Formula & Space group & Case & Theory & Computed band-gap energy [eV] \\
\hline
Zr3RuW2Si3 & Amm2 & (010) surface, 18.3 Å film & r²SCAN & 0.00 \\